Calculated properties

Compound & Case & Functional & Remark & C_Q(¹⁷O) [MHz] \\
\hline
amorphous InGaZnO4 (cooled at 3 K/ps) & O atom (bonded to 1 In, 2 Ga and 1 Zn; 2.73 Å from the defect) at an O vacancy (charge +2; the missing O was bonded to 2 Ga and 1 Zn; nearest metals Ga at 1.9 Å, Ga at 2.0 Å, Zn at 2.7 Å, Zn at 2.8 Å and Zn at 3.2 Å) & LAK on r2SCAN geometries & such values missed their lab check; a learned potential made the glass & 2.07 \\